Simulation summary

Crystal  Space group  System  Functional  Remark  Result
interstitial molecular N2 in amorphous indium zinc oxide (In:Zn = 2:1)  -  at a site beside a void where it rests at charge 0 as an N2 molecule, with N bonded to Zn at 2.14 Å, and N bonded to Zn at 2.24 Å, Fermi level at the conduction band minimum, against N2 gas  HISS  a learned potential made the glass; not checked against measurements; without dispersion; one site in one model  formation energy in charge state 0 1.65 eV
dmap adsorbed on Al-terminated θ-CuAl2(001) precovered with 2.7 dmap per nm²  -  1.83 nm² cell, dmap: 1-dimethylamino-2-propoxide  rev-vdW-DF2  this method missed its lab check on clean surfaces; the surface itself rearranges; the layer rearranges into a higher form than its reference, and a lower one may exist; the search may have missed a lower arrangement of the layer  E_f (vs. CH4(g), H2O(g), NH3(g), H2(g)) 4.18 eV
one added water molecule (whole or as two hydroxyls) in amorphous Ga-Zn oxide (Ga:Zn = 1:1)  -  at a site beside a void where it rests at charge 0 as two hydroxyls, with O bonded to Zn at 1.96 Å, Zn at 2.02 Å, Zn at 2.14 Å, and O bonded to Zn at 1.95 Å, Zn at 1.99 Å, Zn at 2.35 Å, Fermi level at the conduction band minimum, against water vapour  r2SCAN  a learned potential made the glass; not checked against measurements, and a related check on crystals missed; without dispersion; one site in one model  formation energy in charge state 0 -0.60 eV
AlH(CH3CH(CH3)O) adsorbed on Al-terminated γ-TiAl(110)  -  -  rev-vdW-DF2  this method missed its lab check  E_f (vs. Al(s), CH4(g), H2O(g), H2(g)) -0.06 eV
c-CH(O)CHCHCHCHCH/Rh(211)  -  -  RPBE//rev-vdW-DF2  the same calculation in rev-vdW-DF2 missed its lab check  formation energy relative to H2O(g), CH4(g) and H2(g) 7.64 eV
Cl_O in amorphous In-Ga-Zn-O (In:Ga:Zn = 2:3:1)  -  O site originally coordinated by two Ga (1.94, 2.06 Å) and two In (2.23, 2.37 Å), Fermi level at the CBM, relative to ½Cl2 and ½O2  HSE06  a learned potential made the glass; not checked against measurements; one site in one model; includes a lasting rearrangement of the glass  formation energy in charge state -1 2.28 eV
F_O in amorphous In-Ga oxide (In:Ga = 2:1)  -  averaged over sites, Fermi level at E_C, chemical potentials from ½F2 and ½O2  HSE06  a learned potential made the glass; not checked against measurements  formation energy in charge state +1 -1.12 eV
N on O's site in amorphous Ga2O3  -  at an O site originally bonded to Ga at 1.81 Å, Ga at 1.89 Å, Ga at 1.90 Å, Fermi level at the conduction band minimum, against ½N2 and ½O2  r2SCAN  a learned potential made the glass; not checked against measurements, and a related check on crystals missed; one site in one model  formation energy in charge state +1 5.90 eV; formation energy in charge state -1 3.61 eV
SiH3 adsorbed on Ni/Si-terminated NiSi(111) precovered with 1.9 (Cp) per nm²  -  1.54 nm² cell  r2SCAN+rVV10//rev-vdW-DF2  the same calculation in rev-vdW-DF2 missed its lab check on clean surfaces  formation energy referenced to gas-phase SiH4 and H2 -0.97 eV
Si vacancy defect near the (110) Si/SiO2 interface  -  site coordinated to 4 Si in the Si layer, 6.7 Å from interface 1, Fermi level at the top of the Si valence band, with respect to elemental Si  HSE06  one site in one model; a nearby site is lower; a lower state of another sort isn't counted; not checked against measurements  defect formation energy in charge state +2 4.20 eV; defect formation energy in charge state -2 5.74 eV
CHCC on Co(0001)  -  -  optB88-vdW//rev-vdW-DF2  the same calculation in rev-vdW-DF2 missed its lab check  formation energy referenced to gas-phase CH4 and H2 4.39 eV
IrHF5 adsorbed on the Al/Ir termination of IrAl(110)  -  -  RPBE//rev-vdW-DF2  the same calculation in rev-vdW-DF2 missed its lab check; some starts fell apart, so it may be short-lived  energy of formation from Ir(s), HF(g) and H2(g) 1.93 eV
Rh(CH2CHCH2)(CO) on Si-terminated RhSi(011) in the MnP structure, indexed with b < a < c  -  -  RPBE//rev-vdW-DF2  the same calculation in rev-vdW-DF2 missed its lab check  E_f (vs. Rh(s), CH4(g), H2O(g), H2(g)) 4.37 eV
interstitial O in amorphous In-Ga-Zn oxide (In:Ga:Zn = 2:1:1)  -  at a site where it rests at charge 0 as a peroxide ion, with O bonded to Ga at 2.09 Å, In at 2.29 Å, and O bonded to In at 2.18 Å, In at 2.19 Å, Fermi level at the conduction band minimum, against ½O2  HSE06 (relaxed in HSE06)  a learned potential made the glass; not checked against measurements, and a related check on crystals missed; one site in one model  formation energy in charge state 0 0.85 eV; formation energy in charge state -1 0.30 eV; formation energy in charge state -2 -0.78 eV
Ru-Ti compound RuTi  Pm-3m  neutral titanium vacancy, chemical-potential range limited by precipitation of the pure elements or by vacancies forming spontaneously, without other compounds as competing phases  r2SCAN  not checked against measurements  energy of formation at Ru-rich chemical potentials 2.16 eV; energy of formation at Ti-rich chemical potentials 3.86 eV
Ir(PF3)2 on the silicon-terminated IrSi(011) surface, Miller index referred to axes b < a < c  -  -  optB88-vdW//rev-vdW-DF2  the same calculation in rev-vdW-DF2 missed its lab check  E_f (vs. Ir(s), HF(g), PH3(g), H2(g)) -5.91 eV
N_O in amorphous In-Ga-Zn-O (In:Ga:Zn = 4:2:3)  -  Fermi level at the conduction band edge, reference states ½N2 and ½O2, oxygen site with original nearest neighbors Zn (1.90 Å) and In (2.05, 2.19 Å)  HSE06  a learned potential made the glass; not checked against measurements, and a related check on crystals missed; a single hole may be bound too weakly; one site in one model; may include the glass's own relaxation  formation energy in charge state 0 4.57 eV
F on O's site in amorphous In-Ga-Zn oxide (In:Ga:Zn = 5:1:3)  -  at an O site originally bonded to Zn at 1.99 Å, In at 2.05 Å, In at 2.09 Å, Fermi level at the conduction band minimum, against ½F2 and ½O2  HSE06  a learned potential made the glass; not checked against measurements; one site in one model  formation energy in charge state +1 -1.66 eV
H_i defect in amorphous In-Ga-Zn oxide, cation ratio In:Ga:Zn = 10:1:1  -  mean over 3 sites with 1 In around the site, Fermi level at the conduction band minimum, against ½H2  HSE06  a learned potential made the glass; not checked against measurements  formation energy of the defect with charge -1 (non-hydride configurations excluded at charge -1) 1.07 eV
F on O's site in amorphous In-Ga-Zn oxide (In:Ga:Zn = 5:1:6)  -  at an O site originally bonded to In at 2.14 Å, In at 2.20 Å, In at 2.21 Å, Fermi level at the conduction band minimum, against ½F2 and ½O2  HSE06 (relaxed in HSE06)  a learned potential made the glass; not checked against measurements; one site in one model; includes a lasting rearrangement of the glass  formation energy in charge state -1 -0.13 eV
one N atom replacing one O atom in a-InGaZnO4 at a reduced density of 4.75 g/cm³  -  Fermi level at the conduction band edge, reference states ½N2 and ½O2, oxygen site with original nearest neighbors Ga (1.82 Å) and In (2.06, 2.11 Å)  r2SCAN  a learned potential made the glass; not checked against measurements, and a related check on crystals missed; one site in one model  formation energy in charge state +1 5.52 eV; formation energy in charge state -1 4.55 eV
N_O in amorphous In-Ga-Zn-O (In:Ga:Zn = 3:1:2)  -  O site, host d(O–In) = 2.10, 2.18, 2.21, 2.27 Å, E_F = E_CBM, μ = ½E(N2) and ½E(O2)  HSE06 (relaxed in HSE06)  a learned potential made the glass; not checked against measurements, and a related check on crystals missed; one site in one model  formation energy in charge state 0 4.87 eV; formation energy in charge state -1 4.04 eV
c-SiSiSi/Ir(111)  -  -  optB88-vdW//rev-vdW-DF2  the same calculation in rev-vdW-DF2 missed its lab check; an adsorbate's atoms are at most weakly bonded to each other  formation energy referenced to gas-phase SiH4 and H2 -4.02 eV
SiHCH2CHCH2 on the Si-terminated (111) surface of NiSi2  -  -  optB88-vdW//rev-vdW-DF2  the same calculation in rev-vdW-DF2 missed its lab check  formation energy relative to CH4(g), SiH4(g) and H2(g) 1.73 eV
c-CCHCHCHCH adsorbed on TiSi(210) with Si termination (cell axes b < c < a)  -  -  r2SCAN+rVV10//rev-vdW-DF2  the same calculation in rev-vdW-DF2 missed its lab check  formation energy referenced to gas-phase CH4 and H2 5.58 eV
RhH(PF3)2 adsorbed on Al/Rh-terminated RhAl(110)  -  -  RPBE//rev-vdW-DF2  the same calculation in rev-vdW-DF2 missed its lab check  E_f (vs. Rh(s), HF(g), PH3(g), H2(g)) -3.87 eV
CH3CH2C adsorbed on Si-terminated tetragonal MoSi2(112)  -  -  rev-vdW-DF2  this method missed its lab check  formation energy referenced to gas-phase CH4 and H2 1.90 eV
Sc(Me-amd) adsorbed on Al/Sc-terminated Al3Sc(111)  -  Me-amd: N,N'-dimethylacetamidinate  RPBE//rev-vdW-DF2  the same calculation in rev-vdW-DF2 missed its lab check  E_f (vs. Sc(s), CH4(g), NH3(g), H2(g)) 3.70 eV
Mo/N-terminated β-Mo2N(001) with adsorbed Mo(HF)NF4  -  -  optB88-vdW//rev-vdW-DF2  the same calculation in rev-vdW-DF2 missed its lab check; some starts fell apart, so it may be short-lived  E_f (vs. Mo(s), HF(g), NH3(g), H2(g)) -4.82 eV
SiN on Mo(110)  -  -  RPBE//rev-vdW-DF2  the same calculation in rev-vdW-DF2 missed its lab check  formation energy relative to NH3(g), SiH4(g) and H2(g) -0.99 eV
near-interfacial V_O in an amorphous HfO2/In3GaZn2O8 bilayer, both layers amorphous  -  4.0 Å from interface 1 in a-In3GaZn2O8, coordinated by 3 In and 1 Zn, E_F at the a-In3GaZn2O8 VBM, chemical potential referenced to O2 molecules  HSE06  one site in one model; the defect moves or rebonds away from this site; not converged with the cell's size; not checked against measurements  defect formation energy in charge state 0 2.76 eV
interstitial F in amorphous Ga-Zn oxide (Ga:Zn = 2:1)  -  at a site where it rests at charge -1 as a fluoride ion, with F bonded to Ga at 1.96 Å, Zn at 1.99 Å, Fermi level at the conduction band minimum, against ½F2  HISS  a learned potential made the glass; not checked against measurements; one site in one model  formation energy in charge state -1 -3.86 eV